Calculated properties

Calculations on antifluorite Li2Te with DFT (PBEsol) yield a length of lattice vector a of 6.453 Å, a crystal density of 3.497 g/cm³, a mean distance to the closest neighbouring atom of 2.794 Å, a shortest center-to-vertex distance in the Te coordination polyhedron of 2.794 Å and a longest Te–X distance (X = first-shell neighbor) of 2.794 Å. Experimentally, it has a = 6.51 Å (cF12) and a density of 3.39 g/cm³ (fluorite, X-ray).